Calculated properties

An N atom (in C4H13HfN2O; bonded to 2 C and Hf; one of 2 alike) of the adsorbed product of the step O-Hf(NMe2)3* + H2O → O-Hf(NMe2)2(OH)* + HNMe2 (earlier: Hf(NMe2)4 binds at O-H and loses NMe2 as HNMe2) on hydroxylated (001) surface of monoclinic HfO2 with 7.6 bridging OH groups per nm² (coverage 0.95 per nm²) was studied in r2SCAN ΔSCF on r2SCAN+rVV10 geometries (remark: not checked against measurements; the product may have lower forms), where its N 1s XPS chemical shift vs. N bonded to 2 C and one Hf in gaseous tetrakis(dimethylamido)hafnium equals -0.50 eV, its initial-state N 1s CLS vs N bonded to 2 C and Hf in Hf(NMe2)4(g) equals 0.32 eV and its electronic relaxation contribution to the nitrogen 1s core-electron binding energy shift relative to N bound to 2 C and Hf in gas-phase Hf[N(CH3)2]4 equals -0.82 eV.